{"compound": "Hf2SnSe6", "space_group": "P-31m", "method": "r2SCAN+rVV10+SOC", "V/N [Å3/atom]": 25.9}